Task: estimate the r2SCAN+rVV10 result for perovskite CaTiO<sub>3</sub> with 2 substitutional Al_Ti and 1 V_O in 8 formula units (most stable arrangement identified, P1 cell fully relaxed at 0 GPa) (remark: not checked against measurements).
Answer: maximum oxygen offset with respect to its site in the ideal structure 0.49 angstrom

Task: estimate the GGA-PBEsol result for the Σ37 (743)[-111] symmetric tilt grain boundary in CsCl-type RuAl (remark: not checked against measurements; may depend on the cell's size).
Answer: work of separation of the interface 4.40 J m-2

Task: estimate the r2SCAN+rVV10//rev-vdW-DF2 result for the reaction MoH2Cp2* → MoHCp2* + H* on Mo/N-terminated β-Mo2N(001) (remark: this method puts whole depositions too far uphill).
Answer: reaction energy with each species adsorbed separately 0.29 eV

Q: What does HSE06 on r2SCAN geometries give for an O atom (of a hydroxyl; neighbours Zn at 2.15 Å (which has 5 O), Zn at 2.20 Å (5 O), In at 2.25 Å (5 O), In at 2.61 Å (6 O); H at 0.998 Å; 1.0 Å from the defect) at interstitial H (charge -1; as a hydroxyl; nearest metals Zn at 2.3 Å, Zn at 2.3 Å, Zn at 2.5 Å, In at 2.6 Å and Ga at 2.7 Å) in amorphous In-Ga-Zn-O (In:Ga:Zn = 5:1:6) (remark: such values missed their lab check; a learned potential made the glass; it may ionize in a larger cell; metals trap two of the electrons, and in HSE06 such forms are almost never as stable as charge +1; includes a lasting rearrangement of the glass)?
A: The ¹⁷O NMR quadrupolar coupling parameter C_Q is -4.06 MHz and the quadrupolar asymmetry is 0.66.

Task: estimate the RPBE//r2SCAN+rVV10 result for the reaction 1/2 N2(g) → N(surface) on initially bare Al(111), after adsorbing 7.3 N per nm² (0.83 nm² cell) (remark: r2SCAN+rVV10 missed its lab check; a rebuilt layer, which a real surface needn't reach).
Answer: coverage-averaged reaction energy, 0 → this coverage -1.09 eV and mean reaction energy between 4.8 nm⁻² and this coverage -1.31 eV

Q: What does r2SCAN+rVV10 give for a surface O atom (bonded to 2 Hf, and to Si of the adsorbate; level with the adsorbate-free surface's top heavy atom) beside intact adsorbed SiCl4 on pristine monoclinic HfO<sub>2</sub>(-111) (areal coverage of 0.76 per square nanometer) (remark: at best metastable, as a reacted form is lower)?
A: The d<sub>min</sub>(O–Hf) is 2.12 angstrom, the d<sub>max</sub>(O–Hf) is 2.17 angstrom and the d(O–Si_ads) is 1.68 angstrom.

Task: estimate the r2SCAN meta-GGA result for Au diffusing by the vacancy mechanism in titanium carbide (Fm-3m, No. 225) (substitutional on the C site, paired with V_C).
Answer: q<sub>Bader</sub>(Au) at the transition state -0.78 e, transition-state gold magnetic moment 0.0 Bohr magnetons, V<sub>rel</sub> (saddle point) 22.7 Å3, minimum Au-C distance at the transition state 2.27 angstrom and minimum Au-Ti distance at the transition state 2.40 angstrom

Q: What does PBEsol on rescaled r2SCAN geometries give for a free-standing 0.63 nm thick (110) film of rhodium aluminide (Pm-3m, No. 221) (3-atomic-layer slab, ordered F adsorption on the top side at a coverage of 8 × 10¹⁴ atoms/cm², conduction along [001] at 300 K) (remark: not checked against measurements)?
A: The width-normalized ballistic conductance is 5.38 G₀/nm, the ballistic conductance per unit cross-sectional area is 0.662 ×10¹⁵ S/m², the Sharvin conductance per unit area relative to the bulk value is 1.37, the electrical conductivity normalized to the bulk value for the same constant relaxation time is 1.06 and the ballistic conductance normalized to the clean-film value in the same crystallographic direction is 0.784.

Task: estimate the harmonic transition-state theory on optB88-vdW//rev-vdW-DF2 result for the Br-transfer step from adsorbed AlH<sub>3</sub>Br to the Mo(110) surface, AlH<sub>3</sub>Br* → AlH<sub>3</sub>* + Br* (remark: the same calculation in rev-vdW-DF2 missed its lab check on barriers; a bond is so stretched that an adsorbate may be little more than its pieces; no saddle, as the path falls straight to the products; further bonds break past the saddle).
Answer: lg(k<sub>fwd</sub>/s⁻¹) at 200 °C 11.7, lg(k<sub>fwd</sub>/s⁻¹) at 300 °C 11.9 and lg(k<sub>fwd</sub>/s⁻¹) at 400 °C 12.1

Task: estimate the a collision-limit estimate on ωB97M(2)//PBE0-D3(BJ) result for the gas-phase reaction Zr(NH2)2(NMe2)2 → Zr(NH2)2(NMe2) + NMe2 (remark: not checked against measurements).
Answer: upper bound on log10(k∞/s⁻¹) at 200 °C -21.2, upper bound on log10(k∞/s⁻¹) at 300 °C -14.2 and upper bound on log10(k∞/s⁻¹) at 400 °C -9.2

Task: estimate the r2SCAN+rVV10 result for an O atom (bonded to W) of intact adsorbed WOCl4 on amorphous Al<sub>2</sub>O<sub>3</sub> with 7.2 OH groups/nm² (areal coverage of 0.90 per square nanometer) (remark: one small patch, and a learned potential made the glass; the surface is metastable, as it has a lower form; a bond of the surface opens).
Answer: bond length d(O-W) 1.68 angstrom and height above the topmost non-hydrogen atom of the adsorbate-free surface 2.3 angstrom

Q: What does r2SCAN+rVV10//rev-vdW-DF2 give for the H-transfer step from adsorbed CHCH<sub>2</sub>OH to the Co(0001) surface, CHCH<sub>2</sub>OH* → CCH<sub>2</sub>OH* + H* (remark: the same calculation in rev-vdW-DF2 missed its lab check)?
A: The energy barrier for the surface reaction from the adsorbed initial state is 0.49 eV.

Q: What does r2SCAN meta-GGA give for an O atom (neighbours Ga at 1.82 Å (which has 4 O), Ga at 1.92 Å (4 O), Zn at 1.99 Å (4 O)) in amorphous In-Ga-Zn-O (In:Ga:Zn = 1:3:2) (defect-free, melt-quenched sample 5) (remark: not checked against measurements; a learned potential made the glass)?
A: The O 1s binding energy shift in the initial-state approximation, relative to the O mean in the pristine film is -0.52 eV.

Task: estimate the rev-vdW-DF2 result for the elementary step *OH → *H + *O on the Al-terminated (110) surface of Al<sub>3</sub>Ta (remark: this method missed its lab check).
Answer: energy barrier for the surface reaction from the adsorbed initial state 0.94 eV

Task: estimate the r2SCAN meta-GGA result for a perfect crystal of CsCl-type NiAl (smallest cell, too small to slip, elongated along the normal to (111) at 0 K without lateral cell relaxation or shear, tensile stress counted positive).
Answer: normal stress at 0% strain 0.1 GPa, normal stress at 3% strain 9.6 GPa, normal stress at 6% strain 16.5 GPa, normal stress at 9% strain 21.3 GPa, normal stress at 12% strain 24.8 GPa and normal stress at 15% strain 27.2 GPa

Task: estimate the CCSD(T)//ωB97X-D3(BJ) result for gaseous MnF2 (name: manganese difluoride) (remark: not checked against measurements).
Answer: ionization energy without geometry relaxation 11.90 eV and adiabatic ionization potential 11.34 eV

Task: estimate the rev-vdW-DF2 result for CHNH<sub>2</sub>(ads) on Si-terminated TiSi<sub>2</sub>(111), C54 phase (remark: this method missed its lab check).
Answer: formation energy relative to CH<sub>4</sub>(g), NH<sub>3</sub>(g) and H<sub>2</sub>(g) 1.20 eV

Task: estimate the r2SCAN on HSE06 geometries result for a P-on-Al substitution in wurtzite aluminum nitride (charge -1, spin 1/2, about Cs symmetry, nucleus: Al with 4 N at 1.88 to 1.90 Å, 5.03 Å from the atom with the most spin, mean of 2 alike) (remark: this charge is never the stable one).
Answer: ²⁷Al nuclear quadrupole coupling constant (NQCC) 1.59 MHz and site spin magnetisation (Voronoi-cell integration) 0.003 electrons

Q: What does RPBE//r2SCAN+rVV10 give for the ligand transfer F* + AlCl3 → Cl* + AlFCl2, which hands Cl to a top Zr atom (originally bonded to 6 F) on beta-ZrF<sub>4</sub> (100) (1.54 nm² surface cell) (remark: not checked against measurements)?
A: The initial-state adsorption energy E<sub>ads</sub> (negative values indicate binding) is 0.05 eV, the reaction energy ΔE = E(separated products) − E(separated reactants) is 0.17 eV, the reaction energy from the separated reactants to the adsorbed products, before desorption is 0.04 eV and the ΔE<sub>des</sub> of the gaseous product is 0.13 eV.

Task: estimate the RPBE//rev-vdW-DF2 result for the reaction Ta(N(CH3)2)2(NH)* + H* → Ta(N(CH3)2)(NH)* + HN(CH3)2* on N-terminated ε-TaN(10-11) (remark: this method puts whole depositions too far uphill).
Answer: reaction energy with each species adsorbed separately 1.18 eV

Q: What does r2SCAN+rVV10//rev-vdW-DF2 give for surface-bound MoO<sub>2</sub>Br on silicon-terminated Mo<sub>3</sub>Si(110) (remark: the same calculation in rev-vdW-DF2 missed its lab check)?
A: The ΔE<sub>ads</sub> (negative for stable adsorption) is -4.59 eV and the formation energy relative to Mo(s), HBr(g), H<sub>2</sub>O(g) and H<sub>2</sub>(g) is -2.72 eV.

Task: estimate the RPBE//rev-vdW-DF2 result for the reaction C2H5* → C2H4* + H* on Si-terminated ZrSi2(021) (axes c < a < b).
Answer: energy barrier for the surface reaction from the adsorbed initial state 1.75 eV

Task: estimate the LAK on r2SCAN geometries result for an O atom (bonded to 2 Ga and 1 Zn at 1.82 to 1.99 Å) in amorphous In-Ga-Zn oxide (In:Ga:Zn = 2:2:1) (defect-free, quenched sample 4) (remark: such values missed their lab check; a learned potential made the glass).
Answer: ¹⁷O NMR quadrupolar coupling parameter C_Q 4.82 MHz

Task: estimate the RPBE on rescaled r2SCAN geometries result for a free-standing 0.43 nm diameter [100] nanowire of Ru2Si (Pnma) (6 atoms per repeat, as Ru4Si2) (remark: this method missed its lab check on elements' work functions).
Answer: work function 4.32 eV

Task: estimate the a collision-limit estimate on ωB97M-V//PBE0-D3(BJ) result for the gas-phase reaction Si(allyl)(NMe2)3 → Si(NMe2)3 + allyl (remark: not checked against measurements).
Answer: upper bound on log10(k∞/s⁻¹) at 200 °C -16.2, upper bound on log10(k∞/s⁻¹) at 300 °C -9.9 and upper bound on log10(k∞/s⁻¹) at 400 °C -5.4

Task: estimate the ωB97X-D3(BJ) result for gaseous YH(OMe)2 (name: hydridodimethoxoyttrium).
Answer: center-to-ligand Y-H separation 2.036 angstrom, center-to-ligand Y-O separation 2.017 angstrom, θ_H-Y-O 119 degrees and θ_O-Y-O 123 degrees

Task: estimate the PBEsol at r2SCAN's lattice result for a complex of a C-on-O substitution and Li at an interstitial site in alpha-quartz silica (charge state 0, C1 symmetry) (remark: further local modes may be missing).
Answer: ⟨d(C–Si)⟩ over 3 Si neighbors of the defect C 1.841 angstrom

Q: What does r2SCAN with HSE06 band edges give for a vanadium-on-In substitution in bixbyite indium oxide (substitutional on Wyckoff letter d (multiplicity 24), surrounded by 6 oxygen atoms averaging 2.19 Å away) (remark: a further charge may be stable; this method missed its lab check)?
A: The most positive thermodynamically stable charge state is 2 e and the lowest charge state that is stable is 0.00 e.

Task: estimate the r2SCAN meta-GGA result for interstitial In in IGZO (P2/m, No. 10) (no cation disorder, lowest-energy defect geometry at each charge) (remark: not checked against measurements).
Answer: lowest of the three principal elastic dipole components, charge +3, Fermi level pinned to the VBM (positive = lattice dilation) 16.7 eV, middle eigenvalue of the elastic dipole tensor, charge state +3, E<sub>F</sub> at the valence band maximum (positive for lattice expansion) 25.9 eV and largest elastic dipole eigenvalue at charge +3, Fermi energy at the valence-band maximum (positive if the lattice expands) 50.2 eV

Q: What does optB88-vdW//rev-vdW-DF2 give for HCl* → Cl* + H* on Cl-precovered Ir(111) (6.8 Cl atoms/nm²) (surface cell area 1.03 nm²) (remark: the same calculation in rev-vdW-DF2 missed its lab check on clean surfaces' barriers; an adsorbed state may be short-lived)?
A: The energy barrier for the surface reaction from the adsorbed initial state is 0.09 eV.

Q: What does HSE06 on r2SCAN geometries give for an O atom (bonded to 3 Ga; 3.81 Å from the defect) at an O vacancy holding one H (charge -1; as H on metal; the missing O was bonded to 4 Ga; nearest metals Ga at 1.9 Å, Ga at 2.1 Å, Ga at 2.2 Å, Ga at 2.3 Å and Ga at 3.2 Å) in amorphous Ga2O3 (remark: such values missed their lab check; a learned potential made the glass; metals trap two of the electrons, and in HSE06 such forms are almost never as stable as charge +1)?
A: The ¹⁷O NMR quadrupolar coupling parameter C_Q is 6.10 MHz.

Q: What does LAK on r2SCAN geometries give for an In atom (bonded to 6 O; 2.79 Å from the defect) at interstitial H (charge -1; as H on metal; nearest metals Zn at 1.6 Å, Zn at 1.7 Å, In at 2.7 Å, Zn at 2.7 Å and In at 2.8 Å) in amorphous In-Zn oxide (In:Zn = 1:3) (remark: such values missed their lab check, which had only other elements; a learned potential made the glass; usually not the lowest form at this charge)?
A: The ¹¹⁵In quadrupole coupling C_Q (eQV_zz/h) is -83 MHz.